Computed values

formula & space group & case & method & remark & result \\
\hline
Sn$_2$CaSrO$_6$ & I$\bar{4}$2m, No. 121 & - & PBEsol & - & volume 12.9 Å³ per atom \\
TaMoS2Se2 & P3m1 & Cl substituting for S (next to 3 Mo), under -1.5% of biaxial strain in the (0001) plane, 25% Cl & optB86b-vdW & doubtful: the average over energy may be far from the value at the Fermi level itself, and can even change the other way & density of states within about 0.4 eV of the Fermi level 0.541 states/eV per atom \\
Fe5Co4Ni & P4/mmm & - & PBEsol & - & calculated band gap 0.00 eV \\
Ta$_3$Ge$_4$Si$_2$ & C222, No. 21 & - & PET-OMat-S (machine-learned potential) & - & volume 15.9 Å³ per atom \\